Simulation summary

Y4GeCSb (Cmcm, no. 63) was studied in r²SCAN, where its permittivity at 633 nm (ε1) equals 8.2 and its permittivity at 633 nm (ε2) equals 11. Within r²SCAN, Ca4IrGa3 (Pmm2) is found to have a permittivity at 633 nm (ε1) of -2.3 and a permittivity at 633 nm (ε2) of 14. Within r²SCAN, Ti2NiZn (P4mm) is found to have a permittivity at 633 nm (ε1) of 5.4 and a permittivity at 633 nm (ε2) of 26. Y3Pd12Al (P4/mmm, no. 123) was studied in r²SCAN, where its permittivity at 633 nm (ε1) equals 12 and its permittivity at 633 nm (ε2) equals 20. Zr8Ta (I4/mmm, no. 139) was studied in r²SCAN, where its permittivity at 633 nm (ε1) equals -6.0 and its permittivity at 633 nm (ε2) equals 18. La8Ir3PtAu4 (R-3m, no. 166) was studied in r²SCAN, where its permittivity at 633 nm (ε1) equals -14 and its permittivity at 633 nm (ε2) equals 16. BaSrAl2Ge2 (P-3m1, no. 164) was studied in r²SCAN, where its permittivity at 633 nm (ε1) equals 14 and its permittivity at 633 nm (ε2) equals 8.9. Au12In3Al (P4/mmm) was studied in r²SCAN, where its permittivity at 633 nm (ε1) equals -14 and its permittivity at 633 nm (ε2) equals 11. Within r²SCAN, Cu2AuGa (P4/mmm, no. 123) is found to have a permittivity at 633 nm (ε1) of -12 and a permittivity at 633 nm (ε2) of 14. Mg2Hf3Zn2 (Cmmm) was studied in r²SCAN, where its permittivity at 633 nm (ε1) equals -8.3 and its permittivity at 633 nm (ε2) equals 27. Within r²SCAN, Ba2Pt3AuGe4 (P-4m2, no. 115) is found to have a permittivity at 633 nm (ε1) of -8.6 and a permittivity at 633 nm (ε2) of 17. Ti3Fe2Ni (P4/mmm) was studied in r²SCAN, where its permittivity at 633 nm (ε1) equals 2.7 and its permittivity at 633 nm (ε2) equals 21. Within r²SCAN, SnP2 (Cmmm, no. 65) is found to have a permittivity at 633 nm (ε1) of 3.1 and a permittivity at 633 nm (ε2) of 18. CaIr2Zn3 (P6/mmm) was studied in r²SCAN, where its permittivity at 633 nm (ε1) equals -8.0 and its permittivity at 633 nm (ε2) equals 14. TiRh5Al4 (P4/mmm) was studied in r²SCAN, where its permittivity at 633 nm (ε1) equals 2.0 and its permittivity at 633 nm (ε2) equals 17. VFeAl (I4mm, no. 107) was studied in r²SCAN, where its permittivity at 633 nm (ε1) equals 2.8 and its permittivity at 633 nm (ε2) equals 23.